First-principles data

Cp–SiH bond cleavage in adsorbed cyclo[CH(SiH)CHCHCHCH] on Si-terminated tetragonal MoSi2(112) (both fragments adsorbed) was studied in rev-vdW-DF2 (remark: this method missed its lab check; the surface itself rearranges; the saddle has no imaginary mode on a rigid slab), where its ETS − EIS, with the adsorbed reactant as initial state equals 0.68 eV.

the reaction SiH* → H* + Si* on Rh(111) precovered with 7.9 CO per nm² (1.01 nm² cell) was studied in optB88-vdW//rev-vdW-DF2 (remark: the same calculation in rev-vdW-DF2 missed its lab check on clean surfaces' barriers; the barrier may be too high, as the path starts above the reactants' lowest state), where its ETS − EIS, with the adsorbed reactant as initial state equals 0.55 eV and its activation barrier for the back reaction starting from separately adsorbed products equals 0.41 eV.